compound  space group  system  functional  remark  result
MgSr₂Sb₂  Cmc2₁  vacancy on the antimony sublattice, at (0, 0.44, 0.79), Wyckoff 4a  r2SCAN+rVV10 with HSE06 band edges  -  emission linewidth at 300 K for electron capture by the +2 charge state 0.31 eV
wolframite-type TaGaO₄  -  chlorine incorporated on the oxygen sublattice, at (x, y, z) = (0.23, 0.11, 0.92), Wyckoff 4g  r2SCAN with HSE06 band edges  -  emission bandwidth at 300 K for hole capture by a center of charge 0 0.70 eV
Lu₂Si₂O₇  C2/m  aluminum incorporated on the silicon sublattice  HSE06  -  emission linewidth at 300 K for electron capture by the 0 charge state 0.74 eV
huntite-type NdGa₃B₄O₁₂  -  beryllium incorporated on the boron sublattice, 9e Wyckoff site, (x, y, z) = (0.44, 0, 0.5)  r2SCAN with HSE06 band edges  further charges may be stable  emission linewidth at 300 K for electron capture by the 0 charge state 0.76 eV